Computed values

Formula & Space group & System & Functional & Ionization potential (IP) [eV] \\
\hline
C$_{11}$H$_{11}$NO$_5$Zn (10-2) & P-1, No. 2 & terminated by H (out of COH$_2$), with CH$_2$ (out of C$_5$H$_3$), a half layer of H, O (out of O$_2$H), a half layer of H, OH (out of O$_2$H), a half layer of H, N, C$_4$H (out of C$_5$H$_3$), C, ZnCH, O, 3 C, COH (out of COH$_2$) and H beneath, from the bulk band edges & r2SCAN+rVV10 & 5.97 \\
corundum-type Mg$_4$Nb$_2$O$_9$ (0001) & - & Mg-terminated, with 3 O beneath, from the bulk band edges & HSE06 & 6.53 \\
ordered Ba$_{0.25}$Sr$_{0.75}$S (111) & P4/mmm, No. 123 & terminated by a half layer of BaS, with SrS beneath, from the bulk band edges & r2SCAN+rVV10 & 4.70 \\
Sr$_5$CaO$_6$ (111) & C2/m, No. 12 & Sr$_2$O$_2$-terminated, with SrCaO$_2$ beneath, from the bulk band edges & r²SCAN & 3.97 \\
CuInSeS (110) & Cc, No. 9 & Cu-terminated, with S beneath, from the bulk band edges & r²SCAN & 5.27 \\
BiMg$_2$VO$_6$ (010) & Cmcm, No. 63 & terminated by 2 O, with V beneath, from the bulk band edges & r²SCAN & 8.60 \\
Ca$_2$P$_2$S$_6$ (100) & P2$_1$/c, No. 14 & S-terminated, with S and Ca beneath, from the bulk band edges & r²SCAN & 6.31 \\
trilithium niobate (010) & P2/c, No. 13 & Li-terminated, with LiO$_2$ beneath, from the bulk band edges & r²SCAN & 6.61 \\
BiTiSbO$_6$ (10-10) & P-31c, No. 163 & terminated by a half layer of Bi$_2$O$_4$, with TiSb beneath, from the bulk band edges & HSE06 & 6.35 \\
B$_2$AsP (100) & P-4m2, No. 115 & BP-terminated, with BAs beneath, from the bulk band edges & HSE06 & 5.69 \\
Ag2CdGeS4 & I-42m & (103) surface, ending in S over Ge, from the bulk band edges & HSE06 & 6.29 \\
Sr$_6$ZrO$_8$ (210) & Fm-3m, No. 225 & O-terminated, with Sr$_4$O$_2$ beneath, from the bulk band edges & r²SCAN & 4.18 \\
BT4 (001) & Pmmn, No. 59 & terminated by 2 O, with O beneath, from the bulk band edges & HSE06 & 8.28 \\
Ca$_2$Zr$_7$O$_{16}$ (01-12) & R-3, No. 148 & O-terminated, with O and Zr beneath, from the bulk band edges & HSE06 & 6.95 \\
petedunnite (CaZnSi$_2$O$_6$) & C2/c, No. 15 & (010) slab, terminated by a half layer of O, with Ca beneath, from the bulk band edges & HSE06 & 8.22 \\
SrCo(SeO$_4$)$_2$ (10-14) & R-3, No. 148 & O-terminated, with O and O beneath, from the bulk band edges & HSE06 & 7.97 \\